DFT results

| formula | space group | case | theory | remark | highest Γ-point phonon frequency [cm-1] |
|---|---|---|---|---|---|
| In2HfN3 | P-3m1 | - | DFT-HSE06 | without LO-TO splitting | 503 |
| Cs2AgAuTe2 | P-6m2 | - | DFT-r2SCAN | without LO-TO splitting | 135 |
| PtPdZn | #107 | - | PET-OMat-S (machine-learned potential) | without LO-TO splitting | 212 |
| Heusler FeCo2In | #225 | - | SevenNet-l3i5 (machine-learned potential) | without LO-TO splitting | 208 |
| Hf2TiSe6 | #148 | -1.5% (0001) biaxial strain | r²SCAN+D3(BJ) | without LO-TO splitting | 262 |
| La4Au3Zn | #123 | external pressure of 8 GPa | DFT-HSE06 | without LO-TO splitting | 143 |
| Mo2RuAg | #99 | - | PET-OMAD-S (machine-learned potential) | without LO-TO splitting | 202 |
| Ce2N2Te | P-3m1 | - | PET-OMat-S (machine-learned potential) | without LO-TO splitting | 439 |
| SrTeF6 | C2/m | - | DFT-PBEsol | without LO-TO splitting | 554 |
| ordered Cd0.2Zn0.8S0.8Te0.2 | #160 | constrained to the MgZn4S4Te lattice | DFT-PBEsol | without LO-TO splitting | 344 |
| Pd3In | Pm-3m | - | DFT-r2SCAN | without LO-TO splitting | 196 |
| Zr2RuSi2 | #71 | [001] axis strained uniaxially by -1% | DFT-r2SCAN | without LO-TO splitting | 429 |
| NaCl-type MgSe | - | [111] axis strained uniaxially by -2.25% | DFT-r2SCAN | without LO-TO splitting | 191 |
| TaMoSe2Te2 | #156 | -1.6% (0001) biaxial strain | r²SCAN+rVV10 | without LO-TO splitting | 319 |
| Fe2GaGe | #225 | - | DFT-r2SCAN | without LO-TO splitting | 253 |
| Na4AgI5 | Immm | - | DFT-HSE06 | without LO-TO splitting | 160 |